Calculated properties

- bare Mo(110), reaction MoF6 → MoF4* + F* + F* at a full inhibitor layer of butylphosphonic acid (bound by BuPO3H2 → PC4H10O3* + ½ H2; 5.9 per nm²), less one molecule per cell,, 1.54 nm² cell: optB88-vdW//r2SCAN+rVV10 (remark: not checked against measurements; its electronic state is in doubt; other bonds change too; the reference layer relaxed to a lower form; the top may be a constrained point on the way into the layer) transition-state level, with the zero of energy at the separated reactants 1.28 eV
- a-HfO2 with a surface OH coverage of 6.7 per nm², trichloro(cyclopentadienyl)hafnium adsorbed on a full inhibitor layer of aniline (bound by aniline + OH* → C6H6N* + H2O; 4.2 per nm²), 1.19 nm² cell: transition-state theory on r2SCAN+rVV10 (remark: not checked against measurements; one patch of a glass that a learned potential made; with estimated vibrations) decadic logarithm of the molecular desorption rate constant in s⁻¹ at 150 °C 12.0